amorphous SiO2 with 4.1×10¹⁴ OH/cm², reaction C2H3O2* + NH3 → AcOH + NH2* at a full inhibitor layer of acetic acid (bound by AcOH + OH* → C2H3O2* + H2O; 3.4 per nm²), 1.45 nm² supercell, gas pressure 10 Pa by transition-state theory on ωB97M-V//r2SCAN+rVV10 (remark: r2SCAN+rVV10 missed its lab check on layers' densities and losses; one patch of a glass that a learned potential made; the slab has a lower form) => Arrhenius activation energy of desorption of the gaseous product (250 °C) 0.52 eV, log10 of the rate constant of desorption of the gaseous product in s⁻¹ (250 °C) 11.8